Computed values

1. α-cristobalite SiO2(101) with 4.9 single silanols per nm², band of the O-H stretch of OH bonded to Si (one mode per cell) at the reacting site after the step O-HfCl3* + H2 → O-HfHCl2* + HCl (earlier: HfCl4 binds at O-H and loses Cl as HCl), 1.6 nm² cell: rev-vdW-DF2 (remark: the product may have lower forms) mean internuclear distance r of the bonds taking part in the stretch 0.973 angstrom
2. hydroxylated (-111) surface of monoclinic HfO2 with 2.3 terminal OH/nm² and 2.3 bridging OH/nm², band of the C-H stretch of CH2 bonded to C and Ga (mixed with the C-H stretch of CH3 bonded to C; the higher in wavenumber of 2 such; one mode per cell) at the reacting site after the step O-H* + GaEt3 → O-GaEt2* + C2H6, cell area 1.3 nm²: DFT (PBEsol) (remark: the product may have lower forms) mean internuclear distance r of the bonds taking part in the stretch 1.106 angstrom
3. bare Ru(0001), band of the C-H stretch of CH3 bonded to N (the highest in wavenumber of 4 such; 2 modes per cell) at the reacting site after the step Ti(NMe2)4 → Ti(NMe2)3* + NMe2*, 1.0 nm² cell: r2SCAN+rVV10 (remark: the product may have lower forms) mean internuclear distance r of the bonds taking part in the stretch 1.089 angstrom, k_∥ (Cartesian, interatomic, along the bond) 30.2 eV/Å²